| Compound | Symmetry | System | Functional | Remark | k_stretch(Li–C) for the nearest C [eV/Å²] | k_stretch(Li–C) for the 2nd–4th closest C atoms to Li [eV/Å²] |
|---|---|---|---|---|---|---|
| C | Fd-3m | Li on C's site, neutral, 3 unpaired electrons | r2SCAN | rough, as an atom is too loosely held to be harmonic | 15.5 | 14.0 |